## Sr3Bi8CdO24 (space group P-31m)
r²SCAN+rVV10 results
volume: 15.3 Å³/atom

## Sc6InGa (space group P-6m2), (10-13) surface
r2SCAN results
surface energy: 1.36 J/m2

## BaPd₇ClF₁₅ (space group Pm)
r²SCAN0 results
formation energy: -1.89 eV/atom

## 2H-CuScO₂ (space group P6₃/mmc)
a calculation of effective masses (r²SCAN on HSE06's structure, without spin-orbit coupling) results
electron mass in the lightest direction: 1.06 mₑ
electron mass in the heaviest direction: 1.22 mₑ
density-of-states mass of the electrons: 2.27 mₑ
electrons' distance to the next band at their edge: 0.72 eV
electrons' least distance to the next band, among the states near their edge: 0.40 eV
distance from the electrons' edge to the other spin's: 0.00 eV

## HfTe₄ (space group P4/mcc)
r²SCAN+rVV10 results
volume: 31.3 Å³/atom

## Na3CuTe2 (space group I4132)
r²SCAN+rVV10 results
density: 3.64 g/cm³
energy above competing phases: 101 meV/atom
cohesive energy: 2.84 eV/atom

## Ti₃Sn₂B₄ (space group Immm)
r2SCAN results
density: 5.89 g/cm³
energy above competing phases: 147 meV/atom
cohesive energy: 5.72 eV/atom
states at Fermi level: 0.30 per eV per atom

## MgGa₂SnN₄(111) slab (space group P4̄2₁c)
r2SCAN results
remark: may be polar
surface energy: 2.35 J/m2

## Pt₆SnSb (space group P4mm)
r2SCAN results
mean surface energy of the equilibrium shape: 0.85 J/m²
share of the equilibrium shape on its main form of face: 56 %
flatness of the equilibrium shape: 2.74
elongation of the equilibrium shape: 1
sphericity of the equilibrium shape: 0.77
formation energy of a 5 nm particle: -0.144 eV per atom

## Na₂NiGa₆Al₂₀O₄₁ (space group C2/m)
HSE06 results
calculated least direct gap: 4.42 eV
density: 4.15 g/cm³
energy above competing phases: 20 meV/atom

## InGaN₂(001) slab (space group P4̄m2)
r2SCAN results
surface energy: 2.94 J/m2

## BaMg2Pt3 (space group P6/mmm)
r2SCAN results
density: 10.60 g/cm³
energy above competing phases: 98 meV/atom
cohesive energy: 4.56 eV/atom
states at Fermi level: 0.38 per eV per atom

## YTh2 (space group P6/mmm), (11-22) surface
r2SCAN results
surface energy: 1.23 J/m2

## CsRh₄Ge₂As (space group P4/nmm)
r2SCAN results
bulk modulus: 57 GPa

## KHf12B16Bi7 (space group P3m1)
r²SCAN+rVV10 results
shear modulus: 40 GPa
Young's modulus: 98 GPa

## CsGdF₄ (space group P2₁/m)
r2SCAN results
bulk modulus: 27 GPa